A (100)-oriented surface of NiFeP6 [Pna21, no. 33] (non-spin-polarized) was studied in r²SCAN, where its ionization energy equals 5.3 eV. Within r²SCAN, the (110) surface of Na4Cu6Cd2As4S13 [I-42m] is found to have an ionization energy of 4.4 eV. A (010)-oriented surface of SnTiZn2N4 [Pmn21, no. 31] was studied in r2SCAN+rVV10, where its ionization energy equals 5.9 eV. Within r²SCAN, the (100) surface of Ba2La(CO3)3F [P21/m] is found to have an ionization energy of 5.9 eV.